Calculated properties

Formula  Case  Functional  Remark  C_Q(¹⁷O) [MHz]  Asymmetry parameter of the nuclear quadrupole interaction
amorphous oxide with a metal composition of In:Ga:Zn = 1:4:1  O atom (bonded to 1 In and 2 Ga at 1.83 to 2.11 Å), defect-free quenched configuration #2  r²SCAN  such values missed their lab check; a learned potential made the glass  -4.52  0.80